Computed values

the reaction Al(CH3)2Cl* → Al(CH3)Cl* + CH3* on Al-terminated RuAl(100) precovered with 2.5 Me-amd per nm², 1.61 nm² cell, Me-amd: N,N'-dimethylacetamidinate; optB88-vdW//rev-vdW-DF2 (remark: the same calculation in rev-vdW-DF2 missed its lab check on clean surfaces' barriers; the layer rearranges into a higher form than its reference, and a lower one may exist; the clean surface's cell may differ in width); energy of the transition state less that on the clean surface, both relative to the gas 0.31 eV
O vacancy with added N near the interface of monoclinic HfO2(001) on amorphous SiO2, 0.8 Å from interface 2 in m-HfO2; HISS (remark: one site in one model; includes a wider rearrangement of the stack; the same calculation in HSE06 missed its lab check); transition level above valence band of monoclinic HfO2 (+3/+2) 2.37 eV; transition level above valence band of monoclinic HfO2 (+2/+1) 3.06 eV
α-cristobalite SiO2(101) with 4.9 single silanols per nm², C atom (in C4H11N2Sb; bonded to 3 H and N; C-N 1.45 Å) of the adsorbed product of the step O-Sb(NMe2)2* + H → O-Sb(NMe2)(NMeCH2)* + H2 (earlier: Sb(NMe2)3 binds at O-H and loses NMe2 as HNMe2), coverage 0.61 per nm²; r²SCAN+rVV10 (remark: the product may have lower forms); bond length C-H 1.09 Å; height above the adsorbate-free surface's top heavy atom 3.0 Å
amorphous indium gallium oxide with an atomic In:Ga ratio of 3:1, O atom (bonded to 3 In; 3.74 Å from the defect) at interstitial H (charge +1; as a hydroxyl; nearest metals Ga at 2.5 Å, In at 2.6 Å, In at 2.9 Å, In at 3.0 Å and In at 3.1 Å); LAK on r²SCAN geometries (remark: such values missed their lab check; a learned potential made the glass); quadrupole coupling C_Q of ¹⁷O 4.34 MHz
parallel bilayer of GaSe-type AlSe in AbbA AbbA stacking, bottom-up stacking notation, uppercase anions; HSE06-D3(BJ) on r²SCAN+rVV10 geometries (remark: not checked against measurements; sensitive to the layer spacing, which this method didn't relax); energy relative to AbbA BccB stacking 91.49 meV per unit cell
CoSi2 (Fm-3m, No. 225), iridium interstitial migration; r2SCAN (remark: not checked against measurements); migration barrier (in all three dimensions) 3.04 eV; solution energy at the highest saddle (against bulk Ir) 2.25 eV
monolayer ZrS2 on a polar monolayer of CuGaP2Se6, √3×√3 on 1×1 cells, rotated by 30°, the polar layer strained to fit, the polar layer's dipole away from ZrS2, which lies on its side without the Cu; r²SCAN+rVV10 (remark: not checked against measurements); interlayer binding energy 16.57 meV/Å²; interlayer spacing between the facing atomic planes 3.150 Å; electrostatic potential step (vacuum above minus below) -0.445 V; electron transfer from the polar layer to ZrS2 3.06 ×10¹² cm⁻²
transition state of the gas-phase protolysis Rh(EtCp)(cod) + HCOOH → Rh(HCOO)(cod) + EtCpH, singlet path; EtCpH: 1-ethylcyclopentadiene, cod: 1,5-cyclooctadiene; ωB97X-D3(BJ); Rh-C distance (breaking bond) 2.31 Å; Rh-C Mayer bond order (breaking bond) 0.74; H-O distance (breaking bond) 1.22 Å; H-O Mayer bond order (breaking bond) 0.46; Rh-O distance (forming bond) 2.14 Å; Rh-O Mayer bond order (forming bond) 0.27
SiClI on the Ni/Si-terminated NiSi(010) surface (b < a < c setting); optB88-vdW//rev-vdW-DF2 (remark: the same calculation in rev-vdW-DF2 missed its lab check); formation energy (against HCl(g), SiH4(g), HI(g) and H2(g)) -3.06 eV
CH3CHCH2 adsorbate on NiAl(100), Al-terminated; rev-vdW-DF2 (remark: this method missed its lab check on binding energies); harmonic free energy of adsorption at 10 Pa (200 °C) -0.41 eV; harmonic free energy of adsorption at 10 Pa (300 °C) -0.15 eV; harmonic free energy of adsorption at 10 Pa (400 °C) 0.12 eV
HfO2 (Pca2_1, No. 29), N_O, on O bonded to 3 Hf at 2.10 Å on average, magnetization 0 μB per cell at charge +1 and 1 μB per cell at charge 0; HISS (remark: a lower electronic state was found; such values missed their lab check); vertical photoionization energy (hole release from charge +1) 6.92 eV
BN (F-43m), Si on B's site next to a vacancy of B, charge +1, spin 3/2, about Cs symmetry, nucleus: Si with 4 N at 1.65 to 1.71 Å, part of the defect, 4.03 Å from the atom with the most spin; DD-PBE0 on HSE06 geometries (remark: the isotropic part lacks core polarization); isotropic ²⁹Si hyperfine coupling a 3.65 MHz; axial ²⁹Si hyperfine coupling b (A∥ = a + 2b) -0.35 MHz
amorphous In-Ga-Zn-O (In:Ga:Zn = 2:1:3), H atom (neighbours Zn at 1.66 Å (which has 3 O), Zn at 1.72 Å (3 O); nearest O at 2.77 and 2.97 Å) at an O vacancy holding one H (charge +1; as H on metal; the missing O was bonded to 1 Ga and 3 Zn; nearest metals Zn at 1.8 Å, Zn at 2.0 Å, Zn at 2.3 Å, Ga at 2.9 Å and Zn at 3.4 Å); HSE06 on r²SCAN geometries (remark: such values missed their lab check, which had only other elements; a learned potential made the glass); quadrupole coupling C_Q of ²H 0.049 MHz; field-gradient asymmetry η 0.86
amorphous InGaZnO4 of low density (5.24 g/cm³), O atom (neighbours Ga at 1.78 Å (which has 4 O), Ga at 1.89 Å (4 O), Zn at 1.93 Å (4 O); 3.51 Å from the defect) at an O vacancy with one H 4.2 Å away (charge -1; as H on metal; the missing O was bonded to 2 In and 1 Zn; the metals nearest to the vacant site are In at 1.6 Å, In at 1.8 Å, Zn at 2.2 Å, Zn at 2.6 Å and In at 3.4 Å); r²SCAN ΔSCF (remark: not checked against measurements; a learned potential made the glass; metals trap two of the electrons, and in HSE06 such forms are almost never as stable as charge +1; without the cell's charged background, about 0.2 eV higher per unit of positive charge); core-level O 1s binding-energy shift (relative to its element's mean in the defect-free film) -0.08 eV
HfZrO4 (Cmmm), Cu on Hf's site, in the growth that favours it most, with chemical potentials relative to the elements of -0.47 eV for Cu and -9.21 eV for Hf; r²SCAN with HSE06 band edges (remark: not converged with the cell's size; the host itself is unstable; the chemical potentials are unsure; not checked against measurements); formation energy with Fermi level at valence band top (charge 0) 3.57 eV
Sn at the (11-24)[1-100] symmetric tilt grain boundary of hcp Ru, one solute per 0.65 nm² of boundary area; RPBE (remark: only its sign in r2SCAN was checked against measurements); Rice-Wang change in the work of separation per solute atom (negative if embrittling) (solute at its most stable site on either fracture surface) -2.02 eV